First-principles data

Task: estimate the PBE result for Ga5PAs4 [R3m, #160].
Answer: a-axis length 4.029 Å, c-axis length 49.32 Å, density ρ 4.880 g/cm^3, average distance from each atom to its closest neighbor 2.454 Å and minimum atomic pair distance r_min 2.390 Å

Q: What does PBEsol give for Bi substituting for Pb (site 1 of 3) in PbSnSe2 [P1] (1 in 6)?
A: The a-axis length is 4.234 Å, the cell parameter along the b axis is 7.363 Å, the c-axis length is 11.32 Å, the ⟨d⟩ from the doped site to its 6 NNs is 2.987 Å and the change in average atomic volume is 0.449 %.

Q: What does r²SCAN give for Cu on a lattice site in Pd (6.25% Cu)?
A: The a-axis length is 3.897 Å, the ⟨d⟩ from the doped site to its 12 NNs is 2.734 Å and the change in average atomic volume is -1.291 %.

Q: What does PBEsol give for Sn2AuCu2Ag [I4mm, #107]?
A: The a-axis length is 4.109 Å, the c-axis length is 12.61 Å, the density ρ is 10.45 g/cm^3, the average distance from each atom to its closest neighbor is 2.669 Å and the minimum atomic pair distance r_min is 2.627 Å.

As measured, BaSnO3 (Pm-3m) has a = 4.117 Å (cubic) and a density of 7.232 g/cm³ (perovskite type, X-ray cell volume).
Q: What does PBE give for cubic BaSnO3 [Pm-3m]?
A: The a-axis length is 4.182 Å, the density ρ is 6.904 g/cm^3, the average distance from each atom to its closest neighbor is 2.264 Å and the average distance from Ba to its 12 nearest neighbors is 2.957 Å.

Task: estimate the r²SCAN result for NiTiGe2 [Pmn21, #31].
Answer: a-axis length 3.860 Å, cell parameter along the b axis 5.918 Å, c-axis length 5.159 Å, density ρ 7.098 g/cm^3, average distance from each atom to its closest neighbor 2.439 Å and minimum atomic pair distance r_min 2.396 Å

Q: What does PBE give for a substitutional Na impurity at the Sr site in orthorhombic ZrSrO3 [Pnma, #62] (25% Na)?
A: The a-axis length is 5.873 Å, the cell parameter along the b axis is 8.266 Å, the c-axis length is 5.817 Å, the ⟨d⟩ from the doped site to its 8 NNs is 2.820 Å and the change in average atomic volume is -0.349 %.

Task: estimate the r²SCAN result for a substitutional B impurity at the C site (site 3 of 4) in Sn2Si3C4Ge [Cm, #8] (1 in 12).
Answer: a-axis length 5.931 Å, cell parameter along the b axis 3.424 Å, c-axis length 14.54 Å, ⟨d⟩ from the doped site to its 4 NNs 2.116 Å and change in average atomic volume 0.946 %

Q: What does PBEsol give for a substitutional Cl impurity at the Te site in a sheet of HfSTe (1 in 12)?
A: The a-axis length is 3.713 Å, the vertical distance between the top and bottom atoms is 3.272 Å, the ⟨d⟩ from the doped site to its 3 NNs is 2.645 Å and the ΔA_atom/A_atom is -1.022 %.

Q: What does PBE give for AlGa2NP2 [Imm2, #44]?
A: The a-axis length is 3.643 Å, the cell parameter along the b axis is 3.706 Å, the c-axis length is 15.22 Å, the density ρ is 3.917 g/cm^3, the average distance from each atom to its closest neighbor is 2.183 Å and the minimum atomic pair distance r_min is 2.010 Å.

Q: What does PBEsol give for Ti substituting for Hf in HfNi2Si2 [I4/mmm] (1 in 5)?
A: The a-axis length is 3.687 Å, the c-axis length is 9.650 Å, the ⟨d⟩ from the doped site to its 16 NNs is 2.937 Å and the change in average atomic volume is -0.748 %.

Task: estimate the LDA result for MoWC2 [P-3m1, #164].
Answer: a-axis length 2.872 Å and c-axis length 5.656 Å

Q: What does r²SCAN give for In substituting for Al in delafossite AgAlO2 [R-3m] (1 in 7)?
A: The a-axis length is 2.937 Å, the c-axis length is 18.46 Å, the ⟨d⟩ from the doped site to its 6 NNs is 2.131 Å and the change in average atomic volume is 4.459 %.

Q: What does PBEsol give for a substitutional Cd impurity at the Ca site in NiCa2H4 [Cmmm, #65] (1 in 8)?
A: The a-axis length is 6.851 Å, the cell parameter along the b axis is 6.943 Å, the c-axis length is 6.953 Å, the ⟨d⟩ from the doped site to its 8 NNs is 2.641 Å and the change in average atomic volume is -1.067 %.

Task: estimate the PBE result for a substitutional Hf impurity at the In site (site 1 of 2) in defect chalcopyrite In2ZnSe4 (under -1% of biaxial strain in the (001) plane, 10% Hf).
Answer: a-axis length 5.751 Å, c-axis length 12.01 Å, ⟨d⟩ from the doped site to its 4 NNs 2.549 Å and change in average atomic volume 1.113 %

Q: What does PBEsol give for GaAgSeTe [Cm, #8]?
A: The a-axis length is 11.81 Å, the cell parameter along the b axis is 3.911 Å, the c-axis length is 4.043 Å, the density ρ is 7.218 g/cm^3, the average distance from each atom to its closest neighbor is 2.658 Å and the lattice angle β of the conventional cell is 108.8 degrees.